First-principles data

TiV2WSi8 in P2, neutral V vacancy (10-fold site), 36-atom cell / SOGGA / DOS within ~0.4 eV of EF 0.392 states/eV per atom
CaLaPt4Sn2 in P-6m2, no. 187, neutral Ca_i, 32-atom cell / GGA-PBEsol / DOS within ~0.4 eV of EF 0.452 states/eV per atom
molybdenum monoboride in Pnma, no. 62 / r²SCAN / DOS within ~0.4 eV of EF 0.505 states/eV per atom / GH 151.0 GPa / Young's modulus (Voigt–Reuss–Hill average) 391.9 GPa / Poisson's ratio (Hill) 0.297 / polycrystalline longitudinal elastic wave velocity vl 7.813 km s⁻¹ / vt (polycrystal) 4.197 km s⁻¹; vs measured: MoB (α, I41/amd): Young's modulus 345 GPa (298 K)
Al4CoNi2Ti in P4/mmm, no. 123, neutral Co_Al, 32-atom cell / HSE / DOS within ~0.4 eV of EF 0.340 states/eV per atom
Mo3Ru5 in P-6m2, no. 187, Fe_Mo (site 2 of 2), 8.33% Fe / HSE / DOS within ~0.4 eV of EF 0.702 states/eV per atom
Hf3In2PdPt2Zn in Cm, no. 8 / rev-vdW-DF2 / DOS within ~0.4 eV of EF 0.385 states/eV per atom
Al7Cu2Sc3 in C2/m, no. 12, Sn_Al (6-fold site), 1 in 21 / OFR2 / DOS within ~0.4 eV of EF 0.390 states/eV per atom
B1 titanium carbide, Re_Ti, 6.25% Re / r2SCAN+SOC / DOS within ~0.4 eV of EF 0.251 states/eV per atom
Ge4Ir in P3121, no. 152, Re_Ir, 1 in 6 / rev-vdW-DF2 / DOS within ~0.4 eV of EF 0.314 states/eV per atom
Ag6Pt5 in Cm, no. 8, Al_Pt (next to 8 Ag and 4 Pt), 1 in 15 / HSE / DOS within ~0.4 eV of EF 0.353 states/eV per atom
BiPt14Si20 in P1, no. 1, far pair / r2SCAN-L / DOS within ~0.4 eV of EF 0.267 states/eV per atom
AlCr6P in Pm-3, no. 200 / LAK / DOS within ~0.4 eV of EF 0.644 states/eV per atom
BaGa2MgZn in I-4m2, no. 119, Al_Ga, 25% Al / GGA-PBEsol / DOS within ~0.4 eV of EF 0.507 states/eV per atom
CuNiPdSn in Pmmm, no. 47 / LDA / DOS within ~0.4 eV of EF 0.449 states/eV per atom
AsIn2PS2 in Pm, no. 6 / MN15-L / DOS within ~0.4 eV of EF 0.085 states/eV per atom
AlY2Zn in Fm-3m, no. 225, Ag_Zn, 1 in 8 / vdW-DF3-opt1 / DOS within ~0.4 eV of EF 0.693 states/eV per atom
Au6TiZr in C2/m, no. 12, neutral V_Zr, 32-atom cell / r²SCAN / DOS within ~0.4 eV of EF 0.607 states/eV per atom
Cu3MoTi4 in P4/mmm, no. 123 / GGA-PBEsol / DOS within ~0.4 eV of EF 1.080 states/eV per atom / spin polarization ratio near the Fermi energy 3.41 % / largest single-site spin moment (m_max) 0.555 Bohr magnetons
hexagonal pentatitanium trisilicide, In_Si, 1 in 12 / HISS / DOS within ~0.4 eV of EF 0.388 states/eV per atom
Cs2K2NiO4 in Cm, no. 8 / GGA-PBEsol / DOS within ~0.4 eV of EF 0.629 states/eV per atom / spin polarization ratio near the Fermi energy -82.91 % / largest single-site spin moment (m_max) 0.846 Bohr magnetons / formation energy referenced to the C2/m phases of Cs4NiO4 and K4NiO4 20.61 meV/atom
kotulskite (PdTe) in P63/mmc, W substituting for Pd, 1 in 16 / HSE / DOS within ~0.4 eV of EF 0.483 states/eV per atom
IrNi2PtSi4 in Pm, no. 6 / r²SCAN / DOS within ~0.4 eV of EF 0.248 states/eV per atom
MgTi2Rh3 in P4/mmm, neutral Rh-on-Ti antisite, 24-atom cell / HSE / DOS within ~0.4 eV of EF 0.420 states/eV per atom
S5TaTe3W3 in Pm, no. 6, Se_S (site 2 of 5), 1 in 10 / rVV10 / DOS within ~0.4 eV of EF 0.369 states/eV per atom
Sr2RhAuN in P4/mmm, O substituting for N, 1 in 6 / r2SCAN+SOC / DOS within ~0.4 eV of EF 0.378 states/eV per atom
CoSc2Si2 in C2/m, no. 12 / r²SCAN / DOS within ~0.4 eV of EF 0.644 states/eV per atom
AgAl3Co2 in P4/mmm, no. 123, neutral Al_Co, 24-atom cell / HSE / DOS within ~0.4 eV of EF 0.197 states/eV per atom / spin polarization ratio near the Fermi energy -2.35 % / total spin moment ms of the cell 5.27 Bohr magnetons / largest single-site spin moment (m_max) 1.061 Bohr magnetons
AlPd2Y2 in P4/mbm, no. 127, neutral V_Pd, 30-atom cell / HSE / DOS within ~0.4 eV of EF 0.498 states/eV per atom
AuHf4Ir in P4/mmm, no. 123 / r2SCAN+SOC / DOS within ~0.4 eV of EF 0.528 states/eV per atom
NTeTi3 in Cmcm, no. 63, Zr_Ti (site 2 of 2), 1 in 18 / r²SCAN / DOS within ~0.4 eV of EF 0.677 states/eV per atom
CoTi4Zr in P4/mmm, no. 123 / BEEF-vdW / DOS within ~0.4 eV of EF 1.176 states/eV per atom / largest single-site spin moment (m_max) 0.000 Bohr magnetons
HfNb2O8Ti in C2, no. 5 / r²SCAN / DOS within ~0.4 eV of EF 0.343 states/eV per atom / largest single-site spin moment (m_max) 0.672 Bohr magnetons